Calculated properties

H3CH2Si–GeH3 bond insertion by BF by CCSD(T) at the basis limit -> insertion TS energy relative to isolated reactants 99.60 kJ/mol, energy of reaction -133.26 kJ/mol
H3Si–OCH3 bond insertion by Ga(CH3) by CCSD(T) at the basis limit -> insertion TS energy relative to isolated reactants 48.11 kJ/mol, energy of reaction -53.24 kJ/mol
the insertion of BF into H3Sn-OH by CCSD(T) at the basis limit -> insertion TS energy relative to isolated reactants 21.36 kJ/mol, energy of reaction -305.63 kJ/mol
H3Si–SiH3 bond insertion by CCl2 by CCSD(T) at the basis limit -> insertion TS energy relative to isolated reactants 13.90 kJ/mol, energy of reaction -309.51 kJ/mol, triplet energy of the inserting species relative to its singlet 90.67 kJ/mol
H3Si–OH bond insertion by SiF2 by CCSD(T) at the basis limit -> insertion TS energy relative to isolated reactants 26.40 kJ/mol, energy of reaction -163.70 kJ/mol
HOH2Si–NH2 bond insertion by SiHCl by CCSD(T) (PySCF, basis: def2-TZVPD) -> insertion TS energy relative to isolated reactants -24.74 kJ/mol
H3SiH2Si–NH2 bond insertion by GaH by ωB97M-V (Psi4) -> insertion TS energy relative to isolated reactants 66.44 kJ/mol
H3C–SiH3 bond insertion by CF(OH) by CCSD(T) at the basis limit -> insertion TS energy relative to isolated reactants 105.09 kJ/mol, energy of reaction -170.35 kJ/mol, triplet energy of the inserting species relative to its singlet 242.77 kJ/mol